Task: estimate the vdW-DF-cx result for CaSi<sub>2</sub> (I4<sub>1</sub>/amd) (lattice fixed to that of LaSi<sub>2</sub>).
Answer: density of electronic states g(E) within roughly 0.2 eV on either side of the Fermi level 0.295 states/eV per atom

Task: estimate the DFT (PBEsol) result for Fe<sub>4</sub>Pd<sub>2</sub>PtNi (C2/m) (lattice fixed to that of Fe<sub>4</sub>Co<sub>2</sub>PtNi).
Answer: density of electronic states g(E) within roughly 0.2 eV on either side of the Fermi level 0.584 states/eV per atom, spin polarisation in the vicinity of the Fermi level -44.16 % and highest spin moment of any atom 2.756 μ_B

Q: What does RPBE give for GaAl2 (C2/c)?
A: The density of electronic states g(E) within roughly 0.2 eV on either side of the Fermi level is 0.381 states/eV per atom.

Task: estimate the PBEsol+U result for rutile CrO<sub>2</sub>.
Answer: density of electronic states g(E) within roughly 0.2 eV on either side of the Fermi level 0.133 states/eV per atom, spin polarisation in the vicinity of the Fermi level 100 % and highest spin moment of any atom 2.337 μ_B

Task: estimate the DFT (PBE) result for ordered MnSe<sub>0.5</sub>Te<sub>0.5</sub> (P-6m2) (remark: doubtful).
Answer: density of electronic states g(E) within roughly 0.2 eV on either side of the Fermi level 0.089 states/eV per atom

Task: estimate the DFT (PBEsol) result for B2 AlRu (Pm-3m).
Answer: density of electronic states g(E) within roughly 0.2 eV on either side of the Fermi level 0.779 states/eV per atom and average Fermi velocity 5.668 10⁵ m/s

Q: What does revTPSS give for CrZrCN (P4/mmm) (remark: not the ground state)?
A: The density of electronic states g(E) within roughly 0.2 eV on either side of the Fermi level is 0.351 states/eV per atom, the average Fermi velocity is 3.902 10⁵ m/s, the spin polarisation in the vicinity of the Fermi level is 47.71 % and the highest spin moment of any atom is 2.514 μ_B.

Task: estimate the DFT (PBE) result for Y<sub>2</sub>GaIn<sub>2</sub>As (Amm2) (at 1 GPa).
Answer: density of electronic states g(E) within roughly 0.2 eV on either side of the Fermi level 0.357 states/eV per atom

Task: estimate the DFT (r2SCAN) result for Ag<sub>2</sub>Cu<sub>2</sub>Al (R3m) (+1.6% (0001) biaxial strain, out-of-plane dimension fixed).
Answer: density of electronic states g(E) within roughly 0.2 eV on either side of the Fermi level 0.289 states/eV per atom

Q: What does WC give for NbP (P-6m2)?
A: The density of electronic states g(E) within roughly 0.2 eV on either side of the Fermi level is 0.255 states/eV per atom and the average Fermi velocity is 3.123 10⁵ m/s.

Task: estimate the DFT (PBE) result for HfTi3 (P-6m2).
Answer: density of electronic states g(E) within roughly 0.2 eV on either side of the Fermi level 1.021 states/eV per atom and average Fermi velocity 2.532 10⁵ m/s

Task: estimate the DFT (LDA) result for rock-salt SnSb (+2% (001) biaxial strain).
Answer: density of electronic states g(E) within roughly 0.2 eV on either side of the Fermi level 0.469 states/eV per atom, average Fermi velocity 13.05 10⁵ m/s, strain energy 10.72 meV atom⁻¹ and average in-plane stress (σ<sub>xx</sub> + σ<sub>yy</sub>)/2 (tensile > 0) 2.876 GPa

Task: estimate the vdW-DF result for FePd<sub>2</sub>Ni<sub>3</sub> (P4mm).
Answer: density of electronic states g(E) within roughly 0.2 eV on either side of the Fermi level 1.330 states/eV per atom, spin polarisation in the vicinity of the Fermi level -72.93 % and highest spin moment of any atom 2.823 μ_B

Q: What does DFT (r2SCAN) give for ZrW<sub>2</sub>TiSi<sub>4</sub> (Pm) (-1.5% (001) biaxial strain)?
A: The density of electronic states g(E) within roughly 0.2 eV on either side of the Fermi level is 0.632 states/eV per atom.

Q: What does RPBE give for Cu<sub>3</sub>Ge (P-6m2)?
A: The density of electronic states g(E) within roughly 0.2 eV on either side of the Fermi level is 0.313 states/eV per atom.

Task: estimate the DFT (PBEsol) result for W (Im-3m).
Answer: density of electronic states g(E) within roughly 0.2 eV on either side of the Fermi level 0.458 states/eV per atom and average Fermi velocity 8.121 10⁵ m/s

Task: estimate the DFT (LDA) result for Nb<sub>2</sub>Si (Fm-3m).
Answer: density of electronic states g(E) within roughly 0.2 eV on either side of the Fermi level 0.751 states/eV per atom and average Fermi velocity 5.123 10⁵ m/s

Task: estimate the DFT (LDA) result for TaNb<sub>2</sub>C<sub>3</sub> (P-3m1) (uniaxial strain ε = +3.6% along [0001]).
Answer: density of electronic states g(E) within roughly 0.2 eV on either side of the Fermi level 0.351 states/eV per atom

Q: What does DFT (r2SCAN) give for HfTaNb2Si4 (Pmmm)?
A: The density of electronic states g(E) within roughly 0.2 eV on either side of the Fermi level is 0.419 states/eV per atom.

Task: estimate the optB88-vdW result for Sc<sub>2</sub>TlP<sub>3</sub> (P-6m2).
Answer: density of electronic states g(E) within roughly 0.2 eV on either side of the Fermi level 0.425 states/eV per atom

Q: What does DFT (PBEsol) give for BiSbTe<sub>3</sub> (Immm)?
A: The density of electronic states g(E) within roughly 0.2 eV on either side of the Fermi level is 0.626 states/eV per atom.

Task: estimate the rev-vdW-DF2 result for face-centered cubic Pb.
Answer: density of electronic states g(E) within roughly 0.2 eV on either side of the Fermi level 0.520 states/eV per atom and average Fermi velocity 13.85 10⁵ m/s

Task: estimate the DFT (LDA) result for β-brass (ZnCu) (Pm-3m).
Answer: density of electronic states g(E) within roughly 0.2 eV on either side of the Fermi level 0.238 states/eV per atom and average Fermi velocity 12.95 10⁵ m/s

Q: What does DFT (PBE) give for PtPdSn<sub>8</sub> (C222)?
A: The density of electronic states g(E) within roughly 0.2 eV on either side of the Fermi level is 0.352 states/eV per atom.